First-principles data

Crystal, Space group, Case, Functional, Result
monoclinic ZrO2, P21/c, C on O's site next to La on Zr's site, HSE06, complex binding energy for Fermi level in the middle of the gap (positive means attraction) 1.37 eV; complex binding energy for Fermi level at the conduction band minimum (positive means attraction) -0.81 eV; complex binding energy for neutral defects (positive means attraction) 3.16 eV
Ge (germanium), -, S–Si complex (S_{Ge}–Si_{Ge}), r2SCAN, complex binding energy for S_{Ge} (q = +2) + Si_{Ge} (q = 0) → (S_{Ge}–Si_{Ge}) (q = +2) (positive means attraction) -0.04 eV; complex binding energy for S_{Ge} (q = +1) + Si_{Ge} (q = 0) → (S_{Ge}–Si_{Ge}) (q = +1) (positive means attraction) -0.01 eV